First-principles data

monoclinic FePaV2O8 [No. 8] by r²SCAN+U → average electron effective mass 6.30 m0
La3Mo2O10 [P1] by r²SCAN+U → average electron effective mass 6.30 m0
monoclinic C3H3NOS2 [No. 14] by r²SCAN+rVV10 → average electron effective mass 3.80 m0
Cu2MgSiTe3S [Cm] by r²SCAN+rVV10 → average electron effective mass 0.40 m0
Li2Ba3Cd2As4 [P-3m1] by r²SCAN+rVV10 → average electron effective mass 0.17 m0
AgSbS [Pnma] by r²SCAN+rVV10 → average electron effective mass 0.44 m0
monoclinic NaCO2Br [No. 12] by r²SCAN → average electron effective mass 0.52 m0
rhombohedral Zn2GeO4 [No. 148] by r²SCAN → average electron effective mass 0.31 m0
monoclinic K2InPuCl6 [No. 14] by r²SCAN+rVV10 → average electron effective mass 25.00 m0
monoclinic C8H11N3O4 [No. 4] by r²SCAN+rVV10 → average electron effective mass 5.10 m0
Zn2FeNpO6 [P-1] by r²SCAN+U → average electron effective mass 4.00 m0
tetragonal Tl2HgVCl6 [No. 87] by r²SCAN+U+rVV10 → average electron effective mass 0.72 m0
monoclinic Bi2CoO5 [No. 15] by r²SCAN+U → average electron effective mass 0.74 m0
orthorhombic CsIn2CrF6 [No. 58] by r²SCAN+U → average electron effective mass 1.30 m0
Ca2HfWO6 [P21/c] by r²SCAN+U → average electron effective mass 4.10 m0
triclinic C13H8AgF3N2O3S2 [No. 2] by r²SCAN+rVV10 → average electron effective mass 29.00 m0
tetragonal MnPa2MoO8 [No. 119] by r²SCAN+U → average electron effective mass 3.50 m0
CsCaCrCl6 [P312] by r²SCAN+U+rVV10 → average electron effective mass 17.00 m0
Ti3SnO7 [P21/m] by r²SCAN → average electron effective mass 3.50 m0
monoclinic Ba6Si2O [No. 14] by r²SCAN → average electron effective mass 0.76 m0
trigonal Y6Ge3S14 [No. 143] by r²SCAN → average electron effective mass 0.96 m0
monoclinic PuTiCl6 [No. 12] by r²SCAN+U+rVV10 → average electron effective mass 4.50 m0
monoclinic ordered Mg0.5Hg0.5Se [No. 8] by r²SCAN+rVV10 → average electron effective mass 0.14 m0
π-ErBO3 by r²SCAN → average electron effective mass 1.50 m0